Heusler InNi₂Sc was studied in TM, where its electronic DOS in a window of about ±0.2 eV centered on the Fermi energy equals 0.614 states/eV per atom and its Fermi velocity averaged over the Fermi surface equals 4.884 10⁵ m/s.
Within HSE06, ordered PbBrI₀.₇₅Cl₀.₂₅ (space group Cm) (remark: doubtful: it includes the strain energy of another functional's geometry) is found to have an E_f of -0.97 eV per atom.
B8 BaO (-1% equibiaxial strain in (112̄0)) was studied in MACE-MPA-0 (machine-learned potential), where its mean atomic volume equals 21.4 Å3/atom.
Within r2SCAN, S₄Se₆Sn₄Ti (space group P3m1) is found to have a theoretical VBM–CBM gap of 0.60 eV.
ordered In₀.₆Al₀.₄P₀.₈Sb₀.₂ (space group R3m) was studied in WC, where its E_f equals -0.23 eV per atom.
Ca2MnSeO6 (space group I4/m) was studied in PBEsol (remark: not the ground state), where its mean atomic volume equals 11.0 Å3/atom.
K2Ag2ThS4 (space group C2/m) (+0.8% uniaxial strain along [100]) was studied in PBEsol, where its elastic strain energy equals 0.361 meV per atom and its stress along the uniaxial loading direction (positive for tension) equals 0.597 GPa.
cubic perovskite FeO₃Sr (space group Pm3̄m) (-3% equibiaxial strain in (110)) was studied in rVV10, where its mean atomic volume equals 11.1 Å3/atom.
SC16 AsGa (space group Pa3̄) (under uniaxial strain of +2% in the [001] direction) was studied in HSE06, where its theoretical VBM–CBM gap equals 0.00 eV. In experiments on unstrained AsGa (phase not stated), the band gap is 1.42 eV (298 K, direct, intrinsic).
YCuAl5 (space group P4/mmm) was studied in HSEsol, where its bulk modulus B0 equals 87 GPa.
Within r2SCAN, ordered Mg₀.₂Cd₀.₈Se₀.₄Te₀.₆ (space group R3m) is found to have an E_f of -0.73 eV per atom.
ordered Ga₀.₅Al₀.₅N (space group R3m) (+2.4% equibiaxial strain in (0001)) was studied in DD-r2SCANH, where its theoretical Eg (direct) equals 4.191 eV.